Computed values

binary-encounter-Bethe (BEB) theory on Hartree-Fock orbitals with an ωB97M-V threshold run on gaseous Pt(CO)2(SMe2), name: dicarbonyl(dimethyl sulfide)platinum (remark: not checked against measurements; Hartree-Fock's electronic state may differ from DFT's) finished: total ionization cross section at an incident electron energy of 10 eV = 0.419 Å², total ionization cross section at an incident electron energy of 12 eV = 1.35 Å², total ionization cross section at an incident electron energy of 15 eV = 3.15 Å², total ionization cross section at an incident electron energy of 20 eV = 6.89 Å², total ionization cross section at an incident electron energy of 30 eV = 13.2 Å², total ionization cross section at an incident electron energy of 50 eV = 18.8 Å²
binary-encounter-Bethe (BEB) theory on Hartree-Fock orbitals with an ωB97M-V threshold run on gaseous ReH4, name: rhenium tetrahydride (remark: not checked against measurements; Hartree-Fock's electronic state may differ from DFT's) finished: total ionization cross section at an incident electron energy of 10 eV = 0.151 Å², total ionization cross section at an incident electron energy of 12 eV = 0.381 Å², total ionization cross section at an incident electron energy of 15 eV = 1.36 Å², total ionization cross section at an incident electron energy of 20 eV = 3.37 Å², total ionization cross section at an incident electron energy of 30 eV = 5.74 Å², total ionization cross section at an incident electron energy of 50 eV = 7.25 Å²
binary-encounter-Bethe (BEB) theory on Hartree-Fock orbitals with an ωB97M-V threshold run on gaseous Te(SiMe3)Cl, name: chloro(trimethylsilyl)tellurium (remark: not checked against measurements) finished: total ionization cross section at an incident electron energy of 10 eV = 0.635 Å², total ionization cross section at an incident electron energy of 12 eV = 1.62 Å², total ionization cross section at an incident electron energy of 15 eV = 3.87 Å², total ionization cross section at an incident electron energy of 20 eV = 8.67 Å², total ionization cross section at an incident electron energy of 30 eV = 15.0 Å², total ionization cross section at an incident electron energy of 50 eV = 19.5 Å²
binary-encounter-Bethe (BEB) theory on Hartree-Fock orbitals with an ωB97M-V threshold run on gaseous RhI(CO)2, name: dicarbonyliodorhodium (remark: not checked against measurements; Hartree-Fock's electronic state may differ from DFT's) finished: total ionization cross section at an incident electron energy of 10 eV = 0.461 Å², total ionization cross section at an incident electron energy of 12 eV = 1.60 Å², total ionization cross section at an incident electron energy of 15 eV = 3.58 Å², total ionization cross section at an incident electron energy of 20 eV = 6.38 Å², total ionization cross section at an incident electron energy of 30 eV = 10.7 Å², total ionization cross section at an incident electron energy of 50 eV = 14.1 Å²
binary-encounter-Bethe (BEB) theory on Hartree-Fock orbitals with an ωB97M-V threshold run on gaseous Cu(acac)(C2H4), name: (acetylacetonato)(ethylene)copper (remark: not checked against measurements; Hartree-Fock's electronic state may differ from DFT's) finished: total ionization cross section at an incident electron energy of 10 eV = 0.380 Å², total ionization cross section at an incident electron energy of 12 eV = 0.909 Å², total ionization cross section at an incident electron energy of 15 eV = 2.14 Å², total ionization cross section at an incident electron energy of 20 eV = 5.67 Å², total ionization cross section at an incident electron energy of 30 eV = 11.8 Å², total ionization cross section at an incident electron energy of 50 eV = 18.0 Å²
binary-encounter-Bethe (BEB) theory on Hartree-Fock orbitals with an ωB97M-V threshold run on gaseous SFBr, name: bromofluorosulfur (remark: not checked against measurements) finished: total ionization cross section at an incident electron energy of 10 eV = 0.0564 Å², total ionization cross section at an incident electron energy of 12 eV = 0.390 Å², total ionization cross section at an incident electron energy of 15 eV = 1.30 Å², total ionization cross section at an incident electron energy of 20 eV = 2.96 Å², total ionization cross section at an incident electron energy of 30 eV = 5.36 Å², total ionization cross section at an incident electron energy of 50 eV = 7.35 Å²
binary-encounter-Bethe (BEB) theory on Hartree-Fock orbitals with an ωB97M-V threshold run on gaseous Sn(OH)(acac), name: (acetylacetonato)(hydroxo)tin (remark: not checked against measurements) finished: total ionization cross section at an incident electron energy of 10 eV = 0.256 Å², total ionization cross section at an incident electron energy of 12 eV = 0.955 Å², total ionization cross section at an incident electron energy of 15 eV = 2.39 Å², total ionization cross section at an incident electron energy of 20 eV = 5.92 Å², total ionization cross section at an incident electron energy of 30 eV = 11.7 Å², total ionization cross section at an incident electron energy of 50 eV = 17.0 Å²
binary-encounter-Bethe (BEB) theory on Hartree-Fock orbitals with an ωB97M-V threshold run on gaseous MoF3, name: molybdenum trifluoride (remark: not checked against measurements; Hartree-Fock's electronic state may differ from DFT's) finished: total ionization cross section at an incident electron energy of 10 eV = 0.00258 Å², total ionization cross section at an incident electron energy of 12 eV = 0.106 Å², total ionization cross section at an incident electron energy of 15 eV = 0.372 Å², total ionization cross section at an incident electron energy of 20 eV = 1.13 Å², total ionization cross section at an incident electron energy of 30 eV = 3.19 Å², total ionization cross section at an incident electron energy of 50 eV = 5.31 Å²
binary-encounter-Bethe (BEB) theory on Hartree-Fock orbitals with an ωB97M-V threshold run on gaseous GeMe3(tBu), name: (tert-butyl)trimethylgermane (remark: not checked against measurements) finished: total ionization cross section at an incident electron energy of 10 eV = 0.181 Å², total ionization cross section at an incident electron energy of 12 eV = 0.757 Å², total ionization cross section at an incident electron energy of 15 eV = 2.49 Å², total ionization cross section at an incident electron energy of 20 eV = 7.78 Å², total ionization cross section at an incident electron energy of 30 eV = 15.5 Å², total ionization cross section at an incident electron energy of 50 eV = 21.7 Å²
binary-encounter-Bethe (BEB) theory on Hartree-Fock orbitals with an ωB97M-V threshold run on gaseous SbCl2(SMe), name: dichloro(methanethiolato)antimony (remark: not checked against measurements) finished: total ionization cross section at an incident electron energy of 10 eV = 0.216 Å², total ionization cross section at an incident electron energy of 12 eV = 1.04 Å², total ionization cross section at an incident electron energy of 15 eV = 3.19 Å², total ionization cross section at an incident electron energy of 20 eV = 7.32 Å², total ionization cross section at an incident electron energy of 30 eV = 12.6 Å², total ionization cross section at an incident electron energy of 50 eV = 16.5 Å²
binary-encounter-Bethe (BEB) theory on Hartree-Fock orbitals with an ωB97M-V threshold run on gaseous IrF(CO)3, name: tricarbonylfluoroiridium (remark: not checked against measurements; Hartree-Fock's electronic state may differ from DFT's) finished: total ionization cross section at an incident electron energy of 10 eV = 0.105 Å², total ionization cross section at an incident electron energy of 12 eV = 0.443 Å², total ionization cross section at an incident electron energy of 15 eV = 1.35 Å², total ionization cross section at an incident electron energy of 20 eV = 3.23 Å², total ionization cross section at an incident electron energy of 30 eV = 7.40 Å², total ionization cross section at an incident electron energy of 50 eV = 11.6 Å²
binary-encounter-Bethe (BEB) theory on Hartree-Fock orbitals with an ωB97M-V threshold run on gaseous Ti(MeCp)Cl3, name: trichloro(methylcyclopentadienyl)titanium (remark: not checked against measurements; Hartree-Fock's electronic state may differ from DFT's) finished: total ionization cross section at an incident electron energy of 10 eV = 0.0762 Å², total ionization cross section at an incident electron energy of 12 eV = 0.634 Å², total ionization cross section at an incident electron energy of 15 eV = 2.92 Å², total ionization cross section at an incident electron energy of 20 eV = 8.34 Å², total ionization cross section at an incident electron energy of 30 eV = 16.2 Å², total ionization cross section at an incident electron energy of 50 eV = 22.8 Å²
binary-encounter-Bethe (BEB) theory on Hartree-Fock orbitals with an ωB97M-V threshold run on gaseous CCl, name: chloromethylidyne radical (remark: not checked against measurements) finished: total ionization cross section at an incident electron energy of 10 eV = 0.0778 Å², total ionization cross section at an incident electron energy of 12 eV = 0.240 Å², total ionization cross section at an incident electron energy of 15 eV = 0.624 Å², total ionization cross section at an incident electron energy of 20 eV = 1.74 Å², total ionization cross section at an incident electron energy of 30 eV = 3.33 Å², total ionization cross section at an incident electron energy of 50 eV = 4.62 Å²
binary-encounter-Bethe (BEB) theory on Hartree-Fock orbitals with an ωB97M-V threshold run on gaseous Ru(CO)4, name: tetracarbonylruthenium (remark: not checked against measurements; Hartree-Fock's electronic state may differ from DFT's) finished: total ionization cross section at an incident electron energy of 10 eV = 0.359 Å², total ionization cross section at an incident electron energy of 12 eV = 1.03 Å², total ionization cross section at an incident electron energy of 15 eV = 2.13 Å², total ionization cross section at an incident electron energy of 20 eV = 4.24 Å², total ionization cross section at an incident electron energy of 30 eV = 8.92 Å², total ionization cross section at an incident electron energy of 50 eV = 13.4 Å²
binary-encounter-Bethe (BEB) theory on Hartree-Fock orbitals with an ωB97M-V threshold run on gaseous Hf(CH2tBu)Cl3, name: trichloro(neopentyl)hafnium (remark: not checked against measurements; Hartree-Fock's electronic state may differ from DFT's) finished: total ionization cross section at an incident electron energy of 10 eV = 0.0368 Å², total ionization cross section at an incident electron energy of 12 eV = 0.314 Å², total ionization cross section at an incident electron energy of 15 eV = 2.26 Å², total ionization cross section at an incident electron energy of 20 eV = 8.28 Å², total ionization cross section at an incident electron energy of 30 eV = 16.7 Å², total ionization cross section at an incident electron energy of 50 eV = 23.7 Å²
binary-encounter-Bethe (BEB) theory on Hartree-Fock orbitals with an ωB97M-V threshold run on gaseous Te(NCO)2, name: bis(isocyanato)tellurium (remark: not checked against measurements) finished: total ionization cross section at an incident electron energy of 10 eV = 0.266 Å², total ionization cross section at an incident electron energy of 12 eV = 0.727 Å², total ionization cross section at an incident electron energy of 15 eV = 1.78 Å², total ionization cross section at an incident electron energy of 20 eV = 3.84 Å², total ionization cross section at an incident electron energy of 30 eV = 7.55 Å², total ionization cross section at an incident electron energy of 50 eV = 10.9 Å²
binary-encounter-Bethe (BEB) theory on Hartree-Fock orbitals with an ωB97M-V threshold run on gaseous Hf(NH2)4, name: tetraamidohafnium (remark: not checked against measurements; Hartree-Fock's electronic state may differ from DFT's) finished: total ionization cross section at an incident electron energy of 10 eV = 0.286 Å², total ionization cross section at an incident electron energy of 12 eV = 1.20 Å², total ionization cross section at an incident electron energy of 15 eV = 2.81 Å², total ionization cross section at an incident electron energy of 20 eV = 6.01 Å², total ionization cross section at an incident electron energy of 30 eV = 10.4 Å², total ionization cross section at an incident electron energy of 50 eV = 14.1 Å²
binary-encounter-Bethe (BEB) theory on Hartree-Fock orbitals with an ωB97M-V threshold run on gaseous ZrCl2Br, name: bromodichlorozirconium (remark: not checked against measurements; Hartree-Fock's electronic state may differ from DFT's) finished: total ionization cross section at an incident electron energy of 10 eV = 0.223 Å², total ionization cross section at an incident electron energy of 12 eV = 0.449 Å², total ionization cross section at an incident electron energy of 15 eV = 2.22 Å², total ionization cross section at an incident electron energy of 20 eV = 5.93 Å², total ionization cross section at an incident electron energy of 30 eV = 10.3 Å², total ionization cross section at an incident electron energy of 50 eV = 13.4 Å²
binary-encounter-Bethe (BEB) theory on Hartree-Fock orbitals with an ωB97M-V threshold run on gaseous Te(SMe)2, name: bis(methanethiolato)tellurium (remark: not checked against measurements) finished: total ionization cross section at an incident electron energy of 10 eV = 0.682 Å², total ionization cross section at an incident electron energy of 12 eV = 2.11 Å², total ionization cross section at an incident electron energy of 15 eV = 4.70 Å², total ionization cross section at an incident electron energy of 20 eV = 8.91 Å², total ionization cross section at an incident electron energy of 30 eV = 14.3 Å², total ionization cross section at an incident electron energy of 50 eV = 18.0 Å²
binary-encounter-Bethe (BEB) theory on Hartree-Fock orbitals with an ωB97M-V threshold run on gaseous MoCl2(NMe2), name: dichloro(dimethylamido)molybdenum (remark: not checked against measurements; Hartree-Fock's electronic state may differ from DFT's) finished: total ionization cross section at an incident electron energy of 10 eV = 0.175 Å², total ionization cross section at an incident electron energy of 12 eV = 0.580 Å², total ionization cross section at an incident electron energy of 15 eV = 2.45 Å², total ionization cross section at an incident electron energy of 20 eV = 6.48 Å², total ionization cross section at an incident electron energy of 30 eV = 12.2 Å², total ionization cross section at an incident electron energy of 50 eV = 16.8 Å²
binary-encounter-Bethe (BEB) theory on Hartree-Fock orbitals with an ωB97M-V threshold run on gaseous WO2H, name: hydridodioxotungsten (remark: not checked against measurements; Hartree-Fock's electronic state may differ from DFT's) finished: total ionization cross section at an incident electron energy of 10 eV = 0.0259 Å², total ionization cross section at an incident electron energy of 12 eV = 0.157 Å², total ionization cross section at an incident electron energy of 15 eV = 0.544 Å², total ionization cross section at an incident electron energy of 20 eV = 2.08 Å², total ionization cross section at an incident electron energy of 30 eV = 4.35 Å², total ionization cross section at an incident electron energy of 50 eV = 6.33 Å²
binary-encounter-Bethe (BEB) theory on Hartree-Fock orbitals with an ωB97M-V threshold run on gaseous SbH2(OMe), name: dihydrido(methoxo)antimony (remark: not checked against measurements) finished: total ionization cross section at an incident electron energy of 10 eV = 0.0261 Å², total ionization cross section at an incident electron energy of 12 eV = 0.470 Å², total ionization cross section at an incident electron energy of 15 eV = 1.60 Å², total ionization cross section at an incident electron energy of 20 eV = 3.64 Å², total ionization cross section at an incident electron energy of 30 eV = 6.62 Å², total ionization cross section at an incident electron energy of 50 eV = 8.86 Å²
binary-encounter-Bethe (BEB) theory on Hartree-Fock orbitals with an ωB97M-V threshold run on gaseous InClI, name: chloroiodoindium (remark: not checked against measurements) finished: total ionization cross section at an incident electron energy of 10 eV = 0.188 Å², total ionization cross section at an incident electron energy of 12 eV = 1.03 Å², total ionization cross section at an incident electron energy of 15 eV = 3.18 Å², total ionization cross section at an incident electron energy of 20 eV = 6.28 Å², total ionization cross section at an incident electron energy of 30 eV = 9.64 Å², total ionization cross section at an incident electron energy of 50 eV = 12.0 Å²
binary-encounter-Bethe (BEB) theory on Hartree-Fock orbitals with an ωB97M-V threshold run on gaseous Ti(SiMe3)Cl3, name: trichloro(trimethylsilyl)titanium (remark: not checked against measurements; Hartree-Fock's electronic state may differ from DFT's) finished: total ionization cross section at an incident electron energy of 10 eV = 0.167 Å², total ionization cross section at an incident electron energy of 12 eV = 0.432 Å², total ionization cross section at an incident electron energy of 15 eV = 2.42 Å², total ionization cross section at an incident electron energy of 20 eV = 8.20 Å², total ionization cross section at an incident electron energy of 30 eV = 16.1 Å², total ionization cross section at an incident electron energy of 50 eV = 22.4 Å²